We ran r2SCAN on r2SCAN+rVV10 geometries on a Si atom (in H2ISi; bonded to 2 H and I, and to Si of the surface) of the adsorbed product of the step Si-H* + SiH2I2 → Si-SiH2I* + HI on H-covered Si(100)-p(2×1) with all dimers doubly occupied (one H per dimer Si) (coverage 0.85 per nm²) (remark: the product may have lower forms) and found that its Bader charge of Si (ground state) is 1.69 e, its Bader charge of Si (with the core hole, counting its charge) is 0.57 e and its adsorbate's gain of Bader electrons with the core hole (which overstates the charge transfer) is 0.73. We ran r2SCAN on indium vacancy (V_In) close to the interface between amorphous HfO2 and amorphous In3GaZn2O8 (3.2 Å into the amorphous In3GaZn2O8 from interface 1) (remark: one site in one model; one charge is only metastable; the glass itself may hold the carrier; includes a wider rearrangement of the stack; a broken-symmetry spin state; the same calculation in HSE06 missed its lab check) and found that its transition level above valence band of amorphous In3GaZn2O8 (+2/+1) is -0.51 eV. When the gas-phase dissociative ionization e⁻ + InMe2(NiPr2) → InMe(NiPr2)⁺ + CH3 + 2 e⁻ is calculated with ωB97M-V//ωB97X-D3(BJ) (remark: not checked against measurements), the thermochemical threshold energy at 0 K is 8.28 eV. We ran PBEsol on Mg and Si co-doped wurtzite GaN (16.7% and 16.7% of cation sites, respectively) (stress-free, one quasi-random Ga32Mg8Si8N48 cell) (remark: not checked against measurements) and found that its lattice constant a is 3.172 Å and its lattice constant c is 5.137 Å. When the reaction MoO2(acac)2 → C10H13MoO6* + H* (by C-H scission; MoO2(acac)2 = bis(acetylacetonato)dioxomolybdenum) at a full inhibitor layer of butanethiol (bound by BuSH → C4H9S* + ½ H2; 5.9 per nm²) on clean molybdenum (110) surface (1.54 nm² cell, gas at 10 Pa) is calculated with transition-state theory on r2SCAN+rVV10 (remark: not checked against measurements; from a constrained structure, not a true saddle; the inhibitors move aside, over an unknown barrier; with estimated vibrations), the Arrhenius activation energy of the reaction from the adsorbed state (250 °C) is 4.68 eV, the log10 of the prefactor of the reaction from the adsorbed state in s⁻¹ (250 °C) is 9.4, the log10 of the rate constant of the reaction from the adsorbed state in s⁻¹ (250 °C) is -35.6 and the log10 of the reaction probability per collision (250 °C) is -47.4. When tetragonal (P42/nmc) ZrO2 with Gd on 6.25% of the cation sites and compensating vacancies on 1.56% of the O sites (clamped to the polar phase's (001) plane at 0% biaxial strain, in its own lowest orientation, one quasi-random Zr30Gd2O63 cell) is calculated with r2SCAN+rVV10 (remark: not checked against measurements), the shortest edge of the pseudocubic cell is 5.088 Å, the middle edge of the pseudocubic cell is 5.099 Å and the longest edge of the pseudocubic cell is 5.277 Å. When the gas-phase reaction ZrCl4 + NH3 → ZrCl3(NH2) + HCl is calculated with ωB97M-V//PBE0-D3(BJ) (remark: not checked against measurements; the saddle lies below the separated products; the barrier from the reactants' complex may be much higher), the activation enthalpy at 298 K (one step, from separated reactants) is 70.8 kJ/mol, the Gibbs energy of activation at 298 K and 1 bar (one step, from separated reactants) is 109 kJ/mol, the Gibbs energy of activation at 500 K and 1 bar (one step, from separated reactants) is 136 kJ/mol and the Gibbs energy of activation at 700 K and 1 bar (one step, from separated reactants) is 163 kJ/mol. We ran PBEsol on r2SCAN geometries on an extra La atom in amorphous SiBCN with 8% H (mean over cells' lowest sites) (remark: not checked against measurements; the glass is a bond-switching model; the guest binds to a flaw of the glass in some cells; this method may prefer other sites; a charge between them is left out, as it didn't stay on the guest) and found that its transition level above valence band (+3/+1) is 0.43 eV.